DFT-PBEsol predicts that the Rh-Rh contact between fcc (111) faces with interfacial F at 7.1 at/nm² (layers listed bottom to top, parallel close-packed rows, the two electrodes aligned) (remark: the same calculation in r2SCAN missed its lab check; an idealized interface) has a work of separation for the easiest cleavage plane of 2.48 J m-2. r²SCAN+rVV10//rev-vdW-DF2 predicts that the Mo(c-CCHCHCHCH)(CH$_2$CHCH$_2$)(CO)$_2$ adsorbate on the (111) facet of Mo (remark: the same calculation in rev-vdW-DF2 missed its lab check; some starts fell apart, so it may be short-lived) has a formation energy referenced to solid Mo and gas-phase CH$_4$, H$_2$O and H$_2$ of 9.14 eV. a collision-limit estimate on PBE0-D3(BJ) with Lindemann falloff predicts that the gas-phase reaction CH3N(CH3)CHCHN(CH3)CH3 → CH3N(CH3)CHCHNCH3 + CH3 (remark: not checked against measurements) has a log10 of the upper limit to the rate constant in s⁻¹ at 300 °C in 100 Pa of N$_2$ of -1.1. ωB97M-V//ωB97X-D3(BJ) predicts that the gas-phase dissociation Ir(Me-amd)(CO)⁺ → Ir(Me-amd)⁺ + CO (Me-amd: N,N'-dimethylacetamidinato) (remark: not checked against measurements; far from the other functionals) has a dissociation energy at 0 K of 2.30 eV. scalar-relativistic PBE0 predicts that an isolated system of one neutral rhodium atom and one neutral iridium atom (energy: CM frame, scattering: classical, potential: repulsive part, state: lowest found) (remark: not checked against measurements) has a cross section for momentum transfer at an energy of 100 eV of 4.90 Å², a cross section for momentum transfer at an energy of 300 eV of 3.34 Å², a cross section for momentum transfer at an energy of 1000 eV of 2.01 Å² and a cross section for momentum transfer at an energy of 3000 eV of 1.14 Å². DFT-PBEsol gives the band of the Si-O stretch of OH bonded to Si (mixed with the bend of OH bonded to Si; motion of the slab's own bonds; the highest in wavenumber of 3 such; one mode per cell) at the reacting site after the step O-SiHCl2* + H2O → O-SiHCl(OH)* + HCl (earlier: SiHCl3 binds at O-H and loses Cl as HCl) on amorphous SiO2 with 4.1 OH per nm² (1.5 nm² cell) (remark: not checked against measurements; one small patch, and a learned potential made the glass; the product may have lower forms; rough, from few k-points) an integrated IR absorption intensity per cell, summed over both in-plane polarisations of 110 km/mol. optB88-vdW//r²SCAN+rVV10 gives bis(ethylcyclopentadienyl)ruthenium adsorbed on a full inhibitor layer of acetic acid (bound by AcOH + NH2* → C2H3O2* + NH3; 4.3 per nm²) on amorphous Si$_3$N$_4$ with 4.3 NH$_2$ and 4.3 NH per 100 Å² of surface (1.16 nm² periodic slab model) (remark: not checked against measurements; one patch of a glass that a learned potential made; the slab has a lower form) an adsorption energy of the intact molecule, negative when bound of -1.04 eV. r²SCAN with HSE06 band edges + a hydrogenic model with r²SCAN's band mass gives a Si substitutional on In (SiIn) in wurtzite InN (P6$_3$mc) (remark: an unsure finite-size correction; this method missed its lab check) a transition level ε(+/0) measured from the VBM of 0.67 eV and a transition level ε(+/0) measured down from the CBM of 0.01 eV. DD-PBE0 gives low-density amorphous InGaZnO$_4$ (mass density 4.75 g/cm³) containing an H_i defect (remark: a learned potential made the glass; not checked against measurements; leaves out levels buried in the valence band; some of its traps are shallow in r2SCAN, and may ionise in a larger cell) a standard deviation over sites of the filled Kohn-Sham defect level (charge -1, as a hydroxyl beside two trapped electrons) of 0.50 eV. ωB97M-V//ωB97X-D3(BJ) predicts that dissociative electron attachment to gas-phase IrOCl4 yielding O⁻ and IrCl4 (remark: not checked against measurements) has an E$_{th}$ (thermochemical, 0 K) of 1.40 eV. B3LYP-D4/C-PCM with no outer waters gives aqueous C3H4O3²⁻ (singlet; ligand, in any protonation state: L-lactate) a highest ν$_{harm}$ of 3094 cm⁻¹. r²SCAN-D4//ωB97X-D3(BJ) gives the gas-phase dissociative electron attachment e⁻ + MoCl4(PMe3)2 → MoCl4(PMe3)⁻ + PMe3 (remark: not checked against measurements) an E$_{th}$ (thermochemical, 0 K) of -1.19 eV. r²SCAN on PBEsol geometries predicts that Fe randomly substituted for Si in FeSi$_2$ (P4/mmm) (9% Si-site defects, equivalent to 6.2 in every 100 lattice sites, spins initialized ferromagnetically) (remark: this functional tends to overestimate metals' moments) has a density of states at the Fermi level of 0.28 states/(eV atom). CCSD(T)//ωB97X-D3(BJ) gives AlH(NH$_2$)(g) dissociating to AlH(g) and NH$_2$(g) (remark: not checked against measurements) a 0 K bond dissociation energy of 3.05 eV. r²SCAN-D4//ωB97X-D3(BJ) gives the gas-phase dissociative electron attachment e⁻ + In(OMe)2 → In(OMe) + OCH3⁻ (remark: not checked against measurements) an E$_{th}$ (thermochemical, 0 K) of -0.20 eV. hybrid DFT (HSE06) gives a Mn interstitial ($\mathrm{Mn_{i}}$) in wurtzite GaN (in the lowest-energy configuration along its migration path) (remark: a rival form or path lies close; not checked against measurements) a defect relaxation volume in charge state +2 at E$_F$ = E$_{VBM}$ of 14.3 Å^3 and a ΔV$_{rel}$ (q = +2, E$_F$ = E$_C$) of 26.5 Å^3. hybrid DFT (HSE06) predicts that an interstitially incorporated O$_2$ molecule in amorphous indium-gallium oxide (In:Ga molar ratio of 3:1) (at the edge of a void, where it stays an S = 1 O$_2$ molecule at net charge 0, neither O attached to a metal atom) (remark: a learned potential made the glass; not checked against measurements, and a related check on crystals missed; one site in one model) has a transition level ε(0/2−) measured down from the CBM of 0.36 eV, a transition level ε(0/−) measured down from the CBM of 0.62 eV and a transition level ε(−/2−) measured down from the CBM of 0.10 eV. DD-r²SCAN predicts that a Si vacancy (VSi) in 4H-SiC (k configuration on the Si sublattice, M(q = -2) = 2 μ_B, M(q = -3) = 1 μ_B) (remark: such barriers missed their lab check, and real ones can be far lower) has a ΔE$_b$ for e⁻ capture (Marcus), initial charge state -2 of 0.05 eV. BEEF-vdW on rev-vdW-DF2 geometries gives an ordered monolayer of the carboxylic acid C13H26O2 (R-COOH → RCOO* + H*, R = dodecyl, H* on a surface anion) on adsorbate-free α-Al$_2$O$_3$(0001) (coverage 5.11 molecules nm⁻², 1 per surface cell) (remark: not checked against measurements) an energy change per molecule on reaction of the gas with the uncoated surface (negative if energy is released) of -2.53 eV. Experiment gives Cu (Fm-3m) a = 3.61 Å (cubic). DFT-PBEsol predicts that Cu (Fm-3m) has an a-axis lattice constant of 3.5636 Å. rev-vdW-DF2 gives acetylacetone (enol) adsorbed on bare CoSi2(111), ending in a Si-Co-Si trilayer (molecular adsorption, coverage 0.91 nm⁻²) a shortest bond length between an O atom of the adsorbate and an Si atom of the surface of 1.72 Å. scalar-relativistic r²SCAN predicts that an isolated system of one neutral xenon atom and one neutral lead atom (Xe → Pb (at rest), vs. E$_{lab}$, classical scattering on the repulsive part of V(r), lowest state found) (remark: not checked against measurements) has an elastic stopping cross section at 163 eV of 503 eV Å², an elastic stopping cross section at 490 eV of 962 eV Å², an elastic stopping cross section at 1634 eV of 1850 eV Å² and an elastic stopping cross section at 4901 eV of 3080 eV Å². HISS predicts that interstitial H near the interface of Al2O3 on Al0.25Ga0.75N(0001) (1.2 Å into the amorphous Al2O3 from interface 1, the Ga face, (0001), of Al0.25Ga0.75N against Al2O3, bonded to 1 O at charge +1, bonded to 1 Al at charge -1) (remark: one site in one model; shallow levels aren't counted; its depth differs with its charge) has an energetically favoured charge state with E$_F$ at the top of the Al$_{0.25}$Ga$_{0.75}$N valence band of 1 e and a stable charge state at the CBM of Al$_{0.25}$Ga$_{0.75}$N of -1 e. rev-vdW-DF2 gives C$_2$H$_6$* → C$_2$H$_5$* + H* on Ir(111) (remark: not checked against measurements) a Δ$_r$E for separately adsorbed species of -0.17 eV.